First-principles data

| Crystal | System | Functional | Remark | Result |
|---|---|---|---|---|
| Si dangling bond back-bonded to three Si atoms near the SiO2/Si(001) interface | 0.7 Å into the Si from interface 2, total charge 0, reaction: Si• + H2 → Si-H + H | r2SCAN meta-GGA | one path at one site in one model; the released atom ends up bonded, not free; an end point may not be fully relaxed; the same calculation in HSE06 missed its lab check | E_IS − E(DB⁰) − E(H2, gas) -0.01 eV; energy of the final state with respect to the neutral dangling bond plus free H2 0.09 eV; ΔE(∞), reactants and products each at infinite separation 1.25 eV |
| a Si dangling bond (backed by two C and one N) near the interface of nitrided SiO2 on 4H-SiC(11-20) | 0.6 Å into the 4H-SiC from interface 2, total charge 0, reaction: Si• + H2 → Si-H + H | HISS | one path at one site in one model; the same calculation in HSE06 missed its lab check | E_IS − E(DB⁰) − E(H2, gas) 0.41 eV; ΔE(∞), reactants and products each at infinite separation 0.54 eV |
| N dangling bond bonded to three Ga in the Al2O3/GaN(0001) interfacial region | 1.1 Å into the GaN from interface 2, the N face, (000-1), of GaN against Al2O3, total charge 0, reaction: among the atoms of N• + H2, a step that breaks N-H and forms N-H | r²SCAN+rVV10 | one path at one site in one model; not checked against measurements | E_IS − E(DB⁰) − E(H2, gas) 0.14 eV; energy of the final state with respect to the neutral dangling bond plus free H2 0.14 eV; ΔE(∞), reactants and products each at infinite separation -0.14 eV |
| a Si dangling bond (backed by two Si and one O) near the interface of HfSiO4 on Si(001) | 0.7 Å into the Si from interface 1, the upper (001) face of Si against HfSiO4, total charge 0, reaction: Si• + H2 → Si-H + H | r²SCAN+rVV10 | one path at one site in one model; the released atom ends up bonded, not free; the same calculation in HSE06 missed its lab check | E_IS − E(DB⁰) − E(H2, gas) 0.03 eV; transition-state energy relative to the isolated neutral dangling bond and gas-phase H2 0.67 eV; ΔE(∞), reactants and products each at infinite separation 1.08 eV |